Simulation summary

compound  space group  system  functional  shortest boron-ruthenium distance [Å]
Ru (ruthenium)  P6₃/mmc  Ti_Ru + B_i defect complex, separated by 2.12 Å, 2 host atoms adjacent to both, 5 Ru around B, 96-site supercell  DFT-r2SCAN  1.99